DFT results

CuInP2S6-type AgGaP2S6 monolayer, paraelectric phase, on the ferroelectric lattice | r²SCAN (remark: not checked against measurements; it has no polar well) | energy relative to the polar form: -0.02 meV per 10-atom cell